DFT results

Fm-3m LiBr (110)/P-6m2 InSe (0001) interface; r2SCAN+rVV10 with HSE06 band edges; valence band discontinuity ΔEv (positive if higher in LiBr): -1.57 eV; conduction band discontinuity ΔEc (positive if higher in LiBr): 3.46 eV